Calculated properties

1. FGaO₄W in C2/c: HSE06 calculated band gap 5.4 eV